Calculated properties

compound; system; method; remark; result
P substituting Co at the Σ3 (112)[1-10] symmetric tilt GB in Fm3̄m fluorite CoSi₂; solute swapped for a Co atom 3.2 Å from the plane of the boundary, one per 1.04 nm² of boundary area; DFT-r2SCAN; not checked against measurements; E_seg relative to a substitutional site in bulk CoSi₂ (negative if bound) 0.64 eV
Cl substituting for Co at the coincidence interface of Si-terminated CoSi₂(111) with Ta-terminated WC-type TaN(0001); areal solute density 1/0.86 nm⁻², commensurate 7:12 surface cells, θ = 10.9°, ε(TaN) = -2.2%, -2.2%; RPBE; "not checked against measurements; an idealized interface, with no sites tried inside the TaN; the solute relaxes over 1 Å off that site"; segregation energy at the most stable site, relative to a substitutional site in bulk CoSi₂ (negative = favorable segregation) -0.41 eV
CoSi₂(111)/wurtzite AlN(000-1) coincidence interface with Si and N terminations respectively, Cl on a Si site; solute at the most compressed of the Si sites, 1.10 nm² of interface per solute, matching 9:13 surface unit cells, rotated 13.9°, AlN at 0.7% and 0.7% strain; DFT-r2SCAN; "not checked against measurements; an idealized interface, with no sites tried inside the AlN; may not be fully relaxed"; E_seg relative to a substitutional site in bulk CoSi₂ (negative if bound) -0.08 eV